Simulation summary

1. β-silicon nitride, N-on-Si antisite, charge +2, spin 1/2, about Cs symmetry, nucleus: N with 3 Si at 1.72 to 1.73 Å, 2.8 Å from the atom with the most spin, mean of 2 alike: r²SCAN on HSE06 geometries (remark: in a test radical the isotropic part was over 25% off the all-electron value) isotropic part of the nitrogen-14 hyperfine tensor 1.66 MHz, dipolar hyperfine coupling T of ¹⁴N (A∥ = A_iso + 2T) 1.28 MHz